| Compound | Symmetry | System | Method | Magnetic moment per atom [Bohr magnetons per atom] |
|---|---|---|---|---|
| CoZrTa2O8 | P2 | - | r2SCAN | 0.25 |
| HfMo2TiO8 | P2/m | +1.5% uniaxial strain along [001] | PBEsol | 0.33 |
| Ca4VCr2O10 | Cm | - | PBE+U | 0.29 |
| LiCrO₂ | C2/m, no. 12 | - | r2SCAN | 0.00 |